Simulation summary

We ran HSE06-D3(BJ)//r²SCAN+rVV10 on the reaction O-H* + Mo(NMe2)4 → O-Mo(NMe2)3* + HNMe2 (Mo(NMe2)4 = tetrakis(dimethylamido)molybdenum) at a full inhibitor layer of acetic acid (bound by AcOH + OH* → C2H3O2* + H2O; 3.4 per nm²) on amorphous SiO₂ with 4.1 OH/nm² (surface cell area 1.45 nm²) (remark: not checked against measurements; from a constrained structure, not a true saddle; one patch of a glass that a learned potential made; the slab has a lower form) and found that its transition-state energy relative to the separated reactants is 0.64 eV and its transition-state energy relative to the adsorbed state is 1.14 eV.
We ran optB88-vdW//r²SCAN+rVV10 on the reaction Hf(NO3)4 → HfN4O12* (with its ring open) at a full inhibitor layer of aniline (bound by aniline → C6H6N* + ½ H2; 1.9 per nm²) on clean Ru(0001) surface (surface cell area 1.57 nm²) (remark: not checked against measurements; from a constrained structure, not a true saddle) and found that its transition-state energy relative to the separated reactants is -3.29 eV and its transition-state energy relative to the adsorbed state is -0.03 eV.
We ran r²SCAN+rVV10 on the reaction [C4H11O3P]* + Mo(CO)6 → [C4H11O3P]Mo(CO)5* + CO at a full inhibitor layer of butylphosphonic acid (bound by BuPO3H2 → PC4H10O3* + ½ H2; 5.4 per nm²) on clean W(110) surface (surface cell area 1.48 nm²) (remark: not checked against measurements; from a constrained structure, not a true saddle) and found that its transition-state energy relative to the separated reactants is 4.93 eV and its transition-state energy relative to the adsorbed state is 5.48 eV.
We ran ωB97M-V//r²SCAN+rVV10 on the reaction O-[C3H9Si]* + MoO2Cl2 → O-MoOCl2(O[C3H9Si])* at a full inhibitor layer of (dimethylamino)trimethylsilane (bound by SiMe3(NMe2) + H* → SiC3H9* + C2H7N; 2.7 per nm²) on amorphous Al₂O₃ with 7.2 OH/nm² (surface cell area 1.11 nm²) (remark: not checked against measurements; one patch of a glass that a learned potential made; the slab has a lower form) and found that its transition-state energy relative to the separated reactants is 0.47 eV, its transition-state energy relative to the adsorbed state is 1.16 eV and its reaction energy from the separated reactants to the adsorbed products is -1.29 eV.
We ran rev-vdW-DF2//r²SCAN+rVV10 on the reaction O-H* + Zr(NMe2)4 → O-Zr(NMe2)3* + HNMe2 (Zr(NMe2)4 = tetrakis(dimethylamido)zirconium) on O-covered TiN(111) (1 ML O in the sites the next N layer would occupy), 1/3 of the O carrying H (surface cell area 0.93 nm²) (remark: r2SCAN+rVV10 missed its lab check on barriers; from a constrained structure, not a true saddle) and found that its transition-state energy relative to the separated reactants is -1.46 eV.
We ran rev-vdW-DF2//r²SCAN+rVV10 on the reaction O-[C6H11]* + HfCp(NMe2)3 → O-Hf(C5H5)(NMe2)2* + [C6H11]NMe2 (HfCp(NMe2)3 = (cyclopentadienyl)tris(dimethylamido)hafnium) at a full inhibitor layer of 3-hexyne (bound by hexyne + H* → C6H11*; 2.5 per nm²), less one molecule per cell, on amorphous HfO₂ with 6.7 OH/nm² (surface cell area 1.19 nm²) (remark: not checked against measurements; an unconfirmed saddle; one patch of a glass that a learned potential made) and found that its transition-state energy relative to the separated reactants is 0.69 eV and its transition-state energy relative to the adsorbed state is 1.67 eV.
When the reaction N-H* + MoOF4 → N-MoOF3* + HF on β-Si₃N₄(0001) surface with OH and NH densities of 6.0 and 6.0 nm⁻², respectively (surface cell area 1.50 nm²) is calculated with optB88-vdW//r²SCAN+rVV10 (remark: r2SCAN+rVV10 missed its lab check on barriers; a lower path may exist; the slab has a lower form), the transition-state energy relative to the separated reactants is 1.23 eV.